Compound & Symmetry & Theory & Volume [Å³/atom] \\
\hline
BaSrMg & F-43m & PET-MAD-S 1.6 (machine-learned potential) & 53.5 \\
MgRhAgGa & F-43m & HSE12s & 15.3 \\
YCd2SbO6 & R3 & r2SCAN & 13.2 \\
CaRhNiGa2 & I-4m2 & r2SCAN+rVV10 & 17.1 \\